Calculated properties

Q: What does HSE06 on r2SCAN geometries give for a Zn atom (bonded to 4 O; 3.97 Å from the defect) at an O vacancy (charge +2; the missing O was bonded to 2 In and 1 Zn; nearest metals In at 2.2 Å, Ga at 2.4 Å, Zn at 2.7 Å, Ga at 3.0 Å and In at 3.0 Å) in amorphous InGaZnO4 (remark: such values missed their lab check; a learned potential made the glass)?
A: The quadrupole coupling C_Q of ⁶⁷Zn is 25.9 MHz.

Task: estimate the LAK on r2SCAN geometries result for a Zn atom (bonded to 4 O at 1.93 to 2.07 Å) in amorphous indium gallium zinc oxide with an atomic ratio of In:Ga:Zn = 1:1:4 (defect-free, melt-quenched sample 4) (remark: such values missed their lab check; a learned potential made the glass).
Answer: quadrupole coupling C_Q of ⁶⁷Zn 23.0 MHz

Q: What does r²SCAN give for a Zn atom (bonded to 4 O; 3.45 Å from the defect) at an O vacancy (charge 0; the missing O was bonded to 2 In and 2 Zn; nearest metals In at 1.7 Å, Zn at 2.3 Å, In at 2.5 Å, Zn at 2.6 Å and Zn at 3.1 Å) in a-InZnO (In:Zn = 1:3) (remark: such values missed their lab check; a learned potential made the glass; it may ionize in a larger cell; includes a lasting rearrangement of the glass; the sign means little, as η is near 1)?
A: The quadrupole coupling C_Q of ⁶⁷Zn is -17.1 MHz and the field-gradient asymmetry η is 0.99.

Q: What does HSE06 on r2SCAN geometries give for a Zn atom (bonded to 4 O at 1.93 to 2.09 Å) in amorphous In-Ga-Zn oxide (In:Ga:Zn = 4:2:3) (defect-free, quenched sample 4) (remark: such values missed their lab check; a learned potential made the glass)?
A: The quadrupole coupling C_Q of ⁶⁷Zn is 22.6 MHz.

Task: estimate the LAK on r2SCAN geometries result for a Zn atom (bonded to 4 O; 2.54 Å from the defect) at an O vacancy (charge +2; the missing O was bonded to 1 In and 3 Zn; nearest metals Zn at 2.0 Å, In at 2.3 Å, Zn at 2.4 Å, Zn at 2.5 Å and In at 3.6 Å) in amorphous In-Ga-Zn oxide (In:Ga:Zn = 5:1:6) (remark: such values missed their lab check; a learned potential made the glass).
Answer: quadrupole coupling C_Q of ⁶⁷Zn 28.2 MHz

Q: What does r²SCAN give for a Zn atom (bonded to 5 O; 3.60 Å from the defect) at an O vacancy (charge 0; the missing O was bonded to 2 In and 2 Zn; nearest metals Zn at 1.7 Å, In at 1.7 Å, In at 2.3 Å, Zn at 3.0 Å and Ga at 3.5 Å) in amorphous indium gallium zinc oxide with an atomic ratio of In:Ga:Zn = 1:1:2 (remark: such values missed their lab check; a learned potential made the glass; the structure isn't a minimum in HSE06)?
A: The quadrupole coupling C_Q of ⁶⁷Zn is 9.4 MHz and the field-gradient asymmetry η is 0.65.

Q: What does LAK on r2SCAN geometries give for a Zn atom (bonded to 4 O; 3.55 Å from the defect) at an O vacancy holding one H (charge +1; as H on metal; the missing O was bonded to 3 In; nearest metals In at 2.1 Å, In at 2.2 Å, In at 2.9 Å, In at 3.5 Å and Zn at 3.6 Å) in a-InZnO (In:Zn = 1:5) (remark: such values missed their lab check; a learned potential made the glass)?
A: The quadrupole coupling C_Q of ⁶⁷Zn is 25.2 MHz.

Q: What does r²SCAN give for a Zn atom (bonded to 4 O; to 5 O without the defect; 2.11 Å from the defect) at an O vacancy (charge 0; the missing O was bonded to 3 In and 1 Zn; nearest metals In at 1.8 Å, In at 2.0 Å, Zn at 2.1 Å, In at 2.6 Å and Ga at 3.3 Å) in amorphous indium gallium zinc oxide with an atomic ratio of In:Ga:Zn = 2:1:1 (remark: such values missed their lab check; a learned potential made the glass)?
A: The quadrupole coupling C_Q of ⁶⁷Zn is 14.8 MHz and the field-gradient asymmetry η is 0.51.